Computed values

r²SCAN predicts that Ca12AuZn6 [Im-3] has a spin polarization P at the Fermi energy of -18 %.